Simulation summary

When an O atom (bonded to 3 In and 1 Ga; 3.25 Å from the defect) at an O vacancy (charge +2; the missing O was bonded to 2 In and 1 Ga; nearest metals Ga at 1.3 Å, In at 2.4 Å, In at 2.5 Å, Zn at 2.9 Å and In at 3.3 Å) in amorphous oxide with a metal composition of In:Ga:Zn = 10:1:1 is calculated with DFT (r2SCAN) (remark: such values missed their lab check; a learned potential made the glass; includes a lasting rearrangement of the glass), the C_Q(¹⁷O) is -2.98 MHz and the asymmetry parameter η of the electric field gradient tensor is 0.38.
When gaseous Hf(GeH3)(NMe2)3⁺ (doublet, cation of: tris(dimethylamido)(germyl)hafnium) is calculated with ωB97X-D3(BJ), the Hf-Ge internuclear distance is 2.756 Å, the center–ligand internuclear distance R(Hf–N) is 2.008 Å, the smallest Ge–Hf–N valence angle is 80 deg, the largest angle subtended at Hf by Ge and N is 81 deg and the angle subtended at Hf by two N atoms is 117 deg.
We ran DFT (PBEsol) on the polar Pca2₁ phase of ZrO$_2$ with 6.25 cat.% La and 3.12 cat.% Mo (mechanically free, single SQS configuration Zr$_{29}$La$_2$MoO$_{64}$, uniform polarization flip, spacer layers turn polar and polar layers turn into spacers) (remark: the same calculation in r2SCAN+rVV10 missed its lab check; real films switch at far lower fields) and found that its intrinsic E$_c$ from the steepest slope of the path (forward) is 5.9 MV/cm and its backward intrinsic coercive field (maximum-slope estimate from the switching path) is 6.9 MV/cm.
We ran r2SCAN+rVV10 on a Si atom (in Cl4Si2; bonded to 3 Cl and Si) of the adsorbed product of the step O-H* + O-Si(SiCl3)Cl2* → (O)2Si(SiCl3)Cl* + HCl (earlier: Si2Cl6 binds at O-H and loses Cl as HCl; SiCl3 = trichlorosilyl) on Si(100)-(2×1) slab with one OH at the same end of every dimer in a row and one H at the opposite end (surface coverage 0.85 nm⁻²) (remark: the surface is metastable, as it has a lower form; the product may have lower forms) and found that its length of the shortest silicon–chlorine bond is 2.04 Å, its length of the longest silicon–chlorine bond is 2.05 Å, its Si–Si bond length is 2.33 Å and its Δz above the uppermost heavy atom of the adsorbate-free surface is 2.8 Å.